Computed values

[r2SCAN ΔSCF on r2SCAN+rVV10 geometries] bare m-HfO2(-111) surface, surface Hf atom (bonded to 6 O, and to P of the adsorbate; 1.1 Å below the adsorbate-free surface's top heavy atom) beside intact adsorbed PH3, coverage 0.76 × 10¹⁴ cm⁻² (remark: its lab check passed, but had no case like this; its calibration, in a metal, may not carry over; less sure for a transition metal in a compound): core-level Hf 4f7/2 binding energy (from the vacuum level of the adsorbate-free surface, calibrated to one measured line) = 21.77 eV
[r2SCAN ΔSCF on r2SCAN+rVV10 geometries] clean wurtzite ZnO(10-10), Hf atom (in Cl3Hf; bonded to 3 Cl, and to 2 O of the surface) of the adsorbed product of the step HfCl4 → HfCl3* + Cl*, coverage 0.75 × 10¹⁴ cm⁻² (remark: its lab check passed, but had no case like this; its calibration, in a metal, may not carry over; the product may have lower forms; less sure, as electrons probably drifted into a level that the hole pulls down; less sure for a transition metal in a compound): core-level Hf 4f7/2 binding energy (from the vacuum level of the adsorbate-free surface, calibrated to one measured line) = 22.64 eV
[r2SCAN ΔSCF on r2SCAN+rVV10 geometries] hydroxylated α-cristobalite SiO2(101) (single silanols, 4.9 OH/nm²), Hf atom (in Cl3HfMgO; bonded to O and 3 Cl) of the adsorbed product of the step Mg-O-H* + HfCl4 → Mg-O-HfCl3* + HCl (earlier: MgCp2 binds at O-H and loses Cp as CpH, then H2O replaces the grafted group's Cp with OH, releasing CpH), coverage 0.61 × 10¹⁴ cm⁻² (remark: its lab check passed, but had no case like this; its calibration, in a metal, may not carry over; the product may have lower forms; less sure for a transition metal in a compound): core-level Hf 4f7/2 binding energy (from the vacuum level of the adsorbate-free surface, calibrated to one measured line) = 22.59 eV
[HSE06 ΔSCF on r2SCAN+rVV10 geometries] (0001) face of beta-Si3N4 bearing 6.0 NH2 and 6.0 NH species per square nanometre, Hf atom (in ClH7HfN3Si; bonded to 3 N, and to 4 N of the surface) of the adsorbed product of the step Hf-N-H* + SiH2Cl2 → Hf-N-SiH2Cl* + HCl (earlier: HfCl4 binds at N-H and loses Cl as HCl, then NH3 replaces the grafted group's Cl with NH2, releasing HCl (three times)), coverage 0.67 × 10¹⁴ cm⁻² (remark: its lab check passed, but had no case like this; its calibration, in a metal, may not carry over; the product may have lower forms; less sure for a transition metal in a compound): core-level Hf 4f7/2 binding energy (from the vacuum level of the adsorbate-free surface, calibrated to one measured line) = 19.29 eV
[r2SCAN ΔSCF on r2SCAN+rVV10 geometries] gaseous tetrakis(ethylmethylamido)hafnium (Hf(NEtMe)4), Hf atom (bonded to 4 N), free gas-phase molecule (remark: its lab check passed, but lacked some of these elements; its calibration, in a metal, may not carry over; less sure for a transition metal in a compound): core-level Hf 4f7/2 binding energy (from the vacuum level, calibrated to one measured line) = 20.14 eV
[RPBE ΔSCF on r2SCAN+rVV10 geometries] TiN(111) with a complete NH monolayer at the would-be N positions, Hf atom (in Cl3Hf; bonded to 3 Cl, and to 3 N of the surface) of the adsorbed product of the step N-H* + HfCl4 → N-HfCl3* + HCl, coverage 1.08 × 10¹⁴ cm⁻² (remark: its lab check passed, but had no case like this; an idealized termination; its calibration, in a metal, may not carry over; the product may have lower forms; less sure for a transition metal in a compound): core-level Hf 4f7/2 binding energy (from the Fermi level, calibrated to one measured line) = 15.95 eV
[RPBE ΔSCF on r2SCAN+rVV10 geometries] Mo(110), with half a layer of O in threefold hollows (2×1), Hf atom (in C11H13Hf; bonded to 11 C, and to 2 O of the surface) of reacted HfCp2Me2 (split into C11H13Hf (on O) and CH3 (on Mo)), coverage 0.89 per nm² (remark: its lab check passed, but had no case like this; its calibration, in a metal, may not carry over; other products may be lower; less sure for a transition metal in a compound): core-level Hf 4f7/2 binding energy (from the Fermi level, calibrated to one measured line) = 15.97 eV
[r2SCAN ΔSCF on r2SCAN+rVV10 geometries] hydroxylated α-Al2O3 (0001) facet with bridge-bonded OH at a surface concentration of 15.3/nm², Hf atom (bonded to 4 O, and to O of the surface) of intact adsorbed Hf(OiPr)4, coverage 0.73 × 10¹⁴ cm⁻² (remark: its lab check passed, but had no case like this; its calibration, in a metal, may not carry over; less sure for a transition metal in a compound): core-level Hf 4f7/2 binding energy (from the vacuum level of the adsorbate-free surface, calibrated to one measured line) = 20.73 eV
[HSE06 ΔSCF on r2SCAN+rVV10 geometries] Si(100)-(2×1), with one OH and one H on each dimer, and every OH on the same side of the row, Hf atom (in C12H33HfN4; bonded to 4 N, and to O of the surface) of reacted Hf(NEtMe)4 (turned into C12H33HfN4 (with H from the slab, on O)), coverage 0.42 per nm² (remark: its lab check passed, but had no case like this; its calibration, in a metal, may not carry over; other products may be lower; less sure, as electrons probably drifted into a level that the hole pulls down; less sure for a transition metal in a compound): core-level Hf 4f7/2 binding energy (from the vacuum level of the adsorbate-free surface, calibrated to one measured line) = 20.05 eV
[PBEsol ΔSCF on r2SCAN+rVV10 geometries] uncovered (0001) face of cobalt, Hf atom (bonded to 4 Cl, and to 3 Co of the surface) of intact adsorbed HfCl4, coverage 1.19 × 10¹⁴ cm⁻² (remark: its lab check passed, but had no case like this; its calibration, in a metal, may not carry over; about the mean of a spin-split line; less sure for a transition metal in a compound): core-level Hf 4f7/2 binding energy (from the Fermi level, calibrated to one measured line) = 15.40 eV
[RPBE ΔSCF on r2SCAN+rVV10 geometries] bare Ru(0001), Hf atom (bonded to 3 N and 5 C) of intact adsorbed HfCp(NMe2)3, coverage 0.99 per nm² (remark: its lab check passed, but had no case like this; its calibration, in a metal, may not carry over; less sure for a transition metal in a compound): core-level Hf 4f7/2 binding energy (from the Fermi level, calibrated to one measured line) = 15.71 eV
[PBEsol ΔSCF on r2SCAN+rVV10 geometries] hydroxylated hexagonal La2O3(0001) surface at a coverage of 10.0 OH nm⁻², Hf atom (in C4H12HfN2; bonded to 2 N, and to 3 O of the surface) of the adsorbed product of the step O-H* + O-Hf(NMe2)3* → (O)2Hf(NMe2)2* + HNMe2 (earlier: Hf(NMe2)4 binds at O-H and loses NMe2 as HNMe2), coverage 0.83 × 10¹⁴ cm⁻² (remark: its lab check passed, but had no case like this; one of several forms of this termination; the surface is metastable, as it has a lower form; its calibration, in a metal, may not carry over; the product may have lower forms; a little less sure, as it converged slowly; less sure for a transition metal in a compound): core-level Hf 4f7/2 binding energy (from the vacuum level of the adsorbate-free surface, calibrated to one measured line) = 18.20 eV